Calculated properties

[r²SCAN] trigonal BaSrCaMgSi2O8 in P3m1: average volume per atom = 12.8 A^3/atom
[r2SCAN+rVV10] orthorhombic Ba2TiSeS3 in Immm: formation enthalpy = -2.03 eV atom⁻¹
[r²SCAN] monoclinic YAu3Si2 in C2/m: maximum ρλ over the transport axes = 29.6 ×10⁻¹⁶ Ω m²
[r²SCAN] tetragonal Sr2Ag3GaGe4 in P-4m2: plasma energy ħω_p = 4.25 eV, v_F,rms = 7.03 ×10⁵ m/s, λ × ρ_0 = 20.8 ×10⁻¹⁶ Ω m², ħω_p,min = 2.02 eV, highest plasma frequency ω_p in any direction = 5.00 eV, resistivity scaling figure of merit ρλ for the best axis = 15.5 ×10⁻¹⁶ Ω m²